Simulation summary

Compound, Case, Method, Remark, Result
a-SiO2 (4.1 OH/nm²), "dichlorobis(cyclopentadienyl)hafnium adsorbed on a full inhibitor layer of bis(dimethylamino)dimethylsilane (bound by SiMe2(NMe2)2 + H* → SiC4H12N* + C2H7N; 2.1 per nm²), less one molecule per cell,, A = 1.45 nm² per cell", r2SCAN+rVV10, one patch of a glass that a learned potential made; the reference layer relaxed to a lower form; the slab has a lower form, d_min(H_molecule–O_surface) 2.32 angstrom; height of the precursor Hf atom above the topmost heavy atom of the undisturbed layer 0.6 angstrom; q_Bader of the adsorbed molecule 0.00 e
"W native oxide, modeled as a-WO3 with 4.1 OH/nm²", "Mo(C6H6)2 adsorbed, A = 1.46 nm² per cell", r2SCAN+rVV10, "an electron probably moves on adsorption; may be too low, as electrons probably enter the slab's coarsely sampled conduction band; one patch of a glass that a learned potential made; the adsorbed molecule is an ion", d_min(H_molecule–O_surface) 2.35 angstrom; q_Bader of the adsorbed molecule 0.83 e